Calculated properties

compound; system; functional; minimum Cu-Al distance [Å]; smallest distance between two Cu atoms [Å]; solute-induced expansion normal to the boundary (relative to the clean boundary) [Å]
Cu at the Σ3 (112)[1-10] symmetric tilt grain boundary in fcc Al; substituting for Al, 5.12 solute atoms per nm²; r2SCAN; 2.55; 2.82; -0.56